DFT results

CHGNet 0.3.0 (machine-learned potential) run on triclinic NiMn2NbO6 (nickel manganese niobium oxide) (P1, no. 1) finished: volume per atom = 11 Å³/atom
vdW-DF3-opt2 run on monoclinic Ge2 S3 Sn4 Te3 (P2/m, no. 10), at p = 1.5 GPa finished: calculated electronic band gap = 0.0 eV
EAM (force field) run on tetragonal Co-Pt-Pd compound CoPt12Pd3 (P4/mmm, no. 123) finished: elastic constant C44 = 85.41 GPa, VRH Poisson's ratio = 0.390, longitudinal sound velocity vl (polycrystalline) = 4.408 km s⁻¹, transverse acoustic velocity vT in polycrystalline form = 1.873 km s⁻¹, elastic-constant Debye temperature TD = 257.5 K
SCAN run on cubic PbVO3 (Pm-3m, no. 221) finished: D(E) averaged from about 0.2 eV below to about 0.2 eV above EF = 0.313 states/eV per atom, spin polarization near the Fermi level = 99.97 %, maximum spin magnetic moment on a single atom = 1.044 Bohr magnetons
DFT-r2SCAN run on tetragonal Sc-Co-Ga compound ScCo2Ga2 (I4/mmm, no. 139) finished: density ρ = 6.767 g cm⁻³, average nearest-neighbor distance = 2.440 Å, a-axis lattice constant = 3.930 Å, lattice constant c = 9.604 Å, mean Sc-site bond distance (CN = 16) = 3.069 Å
r²SCAN+D3(BJ)-ATM+SOC run on tetragonal Nb-Al compound NbAl4 (I4/m, no. 87) finished: D(E) averaged from about 0.2 eV below to about 0.2 eV above EF = 0.490 states/eV per atom
DFT-PBEsol run on trigonal Mg2 S1 Se3 Sn2 (P3m1, no. 156), using the Pb2Mg2SSe3 cell parameters finished: hole eff. mass (directional harmonic avg.) = 0.553 m0
PBEsol+DMFT run on NbCo3 (I4/mmm), at 6 GPa finished: long-time d-shell moment in the paramagnet (maximum over sites) = 0.410 Bohr magnetons, maximum instantaneous local moment of a d shell = 1.723 Bohr magnetons, mass enhancement factor = 1.605
DFT-PBEsol run on monoclinic C1 Ge1 Sn8 (Cm, no. 8) finished: density ρ = 5.947 g cm⁻³, average nearest-neighbor distance = 2.545 Å, a-axis lattice constant = 22.79 Å, unit-cell parameter b = 4.306 Å, lattice constant c = 6.107 Å, angle β between the conventional lattice vectors a and c = 105.5 degrees
DFT-r2SCAN run on orthorhombic LaAuO2 (lanthanum gold oxide) (Pnnm, no. 58), +1.5% (010) biaxial strain, out-of-plane dimension fixed finished: electron band mass = 0.44 m0
DFT-PBEsol run on rhombohedral As2 B1 In1 (R3m, no. 160) finished: D(E) averaged from about 0.2 eV below to about 0.2 eV above EF = 0.137 states/eV per atom
DFT-r2SCAN run on tetragonal Fe-Ni-Cu compound FeNi9Cu2 (P4/mmm, no. 123), under uniaxial strain of -2.4% in the [001] direction finished: magnetic moment per atom = 0.7 μ_B/atom